Simulation summary

* InGa3PBi3 (Pmm2): DFT (PBEsol) formation energy 0.0 eV per atom
* CaTiF6 (Fm-3m), +2% biaxial strain in the (001) plane, other dimensions held: WC (remark: doubtful: the result may have an error that comes from the set-up or the analysis) electron effective mass 4.52 electron masses
* VOF (vanadium(III) oxyfluoride) (P4_12_12): HSE06 hybrid DFT largest spin moment on one atom 1.640 μB
* Ca2CuAgMnO2S2 (I-4m2): DFT (PBEsol) density of states within about 0.2 eV of the Fermi level 0.373 states/eV per atom, spin polarisation near the Fermi level -61.25 %
* BaSr2PdO5 (Immm): vdW-DF (remark: doubtful: it includes the strain energy of another functional's geometry) formation energy -2.4 eV per atom
* Ba2LaCoO6 (Fm-3m): BEEF-vdW magnetic moment 0.2 μB per atom
* KBiSn2O6 (R3): DFT (PBEsol) volume 14 Å³ per atom
* NiPt3Si8 (Pm-3m), -1.2% biaxial strain in the (110) plane: PET-OMAD-S (machine-learned potential) volume 15 Å³ per atom
* Pt4Ge (P-1): r2SCAN meta-GGA volume 15 Å³ per atom
* Mn3Fe3PtCo (P4mm), biaxially strained by -0.75% in the (001) plane: DFT (PBEsol) (remark: doubtful) strain normal to the (001) plane 0.646 %
* Zr6N6TeS2 (P-31m): mBEEF calculated band gap 0.7 eV
* FePt4Zn (P4/mmm), -4.5% (001) biaxial strain, out-of-plane dimension fixed: SCAN+rVV10 density of states within about 0.2 eV of the Fermi level 0.451 states/eV per atom, spin polarisation near the Fermi level -18.51 %, largest spin moment on one atom 3.106 μB, energy relative to the unstrained cell 118.9 meV/atom, mean in-plane stress, positive in tension -34.86 GPa